lithium trichlorostannate [No. 6] was studied in HSE06, where its mean bond length between the Li site and its 4 nearest neighbours equals 2.392 angstrom.
Within SCAN+rVV10, FIrS [No. 156] is found to have a m_h* (harmonic average over directions) of 0.987 mₑ.
F3HgNa [No. 161] was studied in r2SCAN, where its formation enthalpy equals -2.14 eV/atom.
Within r2SCAN, Bi2FeO6Sc [No. 148] (remark: doubtful) is found to have a conduction-band effective mass of 1.91 mₑ.